Simulation summary

Pt growth on Pt(111) by thermal ALD with sequential exposures to Pt(CH₃)₂(1,5-COD) and (CH₃)₃CNH₂, doses: 10 Pa for 2 s then 100 Pa for 10 s, with 5 s purges, cod: 1,5-cyclooctadiene; a mean-field microkinetic model on rev-vdW-DF2 (worse than guessing on published processes) (remark: this model missed its lab check; the precursor already loosens a ligand as it lands; the model has no sink for the precursor's carbon, so any that stays limits growth; no growth of Pt, with solid C favoured; that may be false, as this functional puts deposition too far uphill); net Pt growth per cycle (100 °C) 0.00 atoms/nm²; net Pt growth per cycle (200 °C) 0.00 atoms/nm²; net Pt growth per cycle (300 °C) 0.00 atoms/nm²; net Pt growth per cycle (400 °C) 0.00 atoms/nm²